Calculated properties

| formula | symmetry | case | theory | remark | result |
|---|---|---|---|---|---|
| Ba4Bi2O | I4/mmm | - | HSE06 hybrid DFT | - | calculated band gap 1.1 eV |
| YAgBi$_2$S$_5$ | C2/m, No. 12 | - | HSE06 hybrid DFT | - | net magnetic moment 0.0 μB/atom |
| Ga$_2$SiTe | P$\bar{4}$m2, No. 115 | - | HSE06 hybrid DFT | - | net magnetic moment 0.0 μB/atom |
| Ca$_2$PtSi$_2$ | C2/m, No. 12 | - | r2SCAN meta-GGA | - | shear modulus 44 GPa; Young's modulus 111 GPa |
| In3AlP4 | I-42m | light: 638, lifetime: 1, gap: HSE06, bands: semilocal, shift: -0.08 | a photovoltaic cell's simulation (drift-diffusion from r²SCAN and HSE06, with an input set by hand) | with an input set by hand | cell efficiency under the laser at 638 nm 54.0 %; open-circuit voltage under the laser at 638 nm 1.42 V; short-circuit current per watt under the laser at 638 nm 479 mA/W; fill factor under the laser at 638 nm 79 % |
| Sr$_5$Mn$_5$O$_{13}$ | P4/m, No. 83 | - | HSE06 hybrid DFT | - | Young's modulus in HSE06 217 GPa; shear modulus in HSE06 88 GPa; bulk modulus 135.2 GPa |
| SrSc$_2$F$_8$ | I$\bar{4}$2m, No. 121 | - | AFQMC on cohesion (with the RPA's size correction) | - | cohesive energy by AFQMC 5.72 eV per atom; share of the cohesive energy that comes from correlation 23 % |
| Ti$_3$NbIn$_2$N$_2$ (01$\bar{1}$1) surface | P3m1, No. 156 | - | DFT (PBEsol) | - | surface energy 1.8 J/m2 |
| CaScMn4Si4 | P4/mmm | - | r2SCAN meta-GGA | - | largest atomic moment 3.23 μB; magnetisation 0.00 T; size of the spin polarisation at Fermi level 0.00 %; lead of parallel spins over the best other order -38 meV per magnetic atom |
| BaCaTe4 | I422 | (101) surface | r2SCAN meta-GGA | - | surface energy 0.3 J/m2 |
| BaAg$_2$O$_2$ (11$\bar{2}$1) surface | P$\bar{3}$m1, No. 164 | - | r2SCAN meta-GGA | perhaps lowered by a distortion | surface energy 0.3 J/m2 |
| Mn2ZnN | Cmcm | - | r2SCAN meta-GGA | - | calculated band gap 0.0 eV |